First-principles data

| Compound | System | Theory | Remark | log10 of the relative uptake rate on Ru(0001) versus GaN at 150 °C | log10 of the relative uptake rate on Ru(0001) versus GaN at 250 °C | log10 of the relative uptake rate on Ru(0001) versus GaN at 350 °C |
|---|---|---|---|---|---|---|
| bare Ru(0001) versus GaN(0001), with OH on three in four of the top Ga atoms and H2O on the rest | initial uptake of bis(ethylcyclopentadienyl)ruthenium with no inhibitor, precursor at 10 Pa | transition-state theory on r2SCAN+rVV10 (no better than guessing on published processes) | this method missed its lab check on sticking probabilities; first steps on ideal surfaces, not a film's selectivity; the slab has a lower form; this approach missed its lab check on selectivity; uptake on GaN may be too low; uptake on Ru(0001) may be too high | 25.5 | 21.7 | 19.0 |